Formula; Symmetry; Theory; Energy offset between the first and second valence bands [eV]
CsRb2F3; Immm; r2SCAN; 0.05
Sn4SiS6; Cc; r2SCAN+rVV10; 0.16
Sr4OBr6; P63mc; r2SCAN+rVV10; 0.00
NaInCl3; R3; r2SCAN+rVV10; 1.67
Cs3SrMg2H9; P-3m1; r2SCAN; 0.00
BaCdGeS4; Fdd2; r2SCAN+rVV10; 0.00
Cs3La2TbTe6; C2/m; r2SCAN+rVV10; 0.00
LaMg3P3; R-3; r2SCAN; 0.13
Li10N3Cl; P-6m2; r2SCAN; 0.18
CaYCuTeSe2; Cmcm; r2SCAN+rVV10; 0.09
Na6SrBr8; Fm-3m; r2SCAN+rVV10; 0.00
K2SmTmTe4; P2/m; r2SCAN+rVV10; 0.00